- W2MoCo (R-3m, No. 166): MACE-MPA-0 (machine-learned potential) (remark: without LO-TO splitting) highest Γ-point phonon frequency 196 cm^-1
- LaH2Br (R-3m): vdW-DF2 (remark: without LO-TO splitting) highest Γ-point phonon frequency 1048 cm^-1